r2SCAN+rVV10 predicts that CsMn2F6 (P41212) has a maximum local magnetic moment of 3.78 μ_B, a magnetic polarization J of 0.73 T, a magnitude of the spin polarization at the Fermi level of 100 % and an E(lowest non-FM order) − E(FM) of 15 meV per magnetic atom.
DFT (r2SCAN) gives rhombohedral Pa₂Ca₃Si₁₀ (R-3m) a volume of 21.6 Å^3/atom.
r2SCAN+U predicts that Cs7V2I5Br6 (C2/m) has a maximum local magnetic moment of 2.52 μ_B, a magnetic polarization J of 0.00 T and an E(lowest non-FM order) − E(FM) of -121 meV per magnetic atom.
DFT (r2SCAN) predicts that rhombohedral PtCo₅ (R32) has a ΔH_f of -0.03 eV per atom.
DFT (r2SCAN) gives rhombohedral lithium nitrate (R-3c) a ΔH_f of -1.03 eV per atom. Measurements on LiNO3 (R-3c) find a formation enthalpy of -488 kJ/mol (trigonal).
DFT-PBE gives LaScBr3Cl3 (R3) a ΔH_f of -2.08 eV per atom.
DFT-PBE predicts that orthorhombic Ag₄KF₄ (Cmmm) has a volume of 16.6 Å^3/atom.
DFT-PBEsol predicts that orthorhombic UO₂Cl (Cmcm) (remark: the magnetic order is undecided) has a maximum local magnetic moment of 0.85 μ_B, a magnetic polarization J of 0.00 T and an E(lowest non-FM order) − E(FM) of -3 meV per magnetic atom.